Calculated properties

formula; theory; remark; refractive index at 633 nm
Si₃N₂ glass (2.467 g/cm3); r2SCAN with HSE06's shift; "a learned potential made the glass; this method failed a lab check: refractive index"; 2.995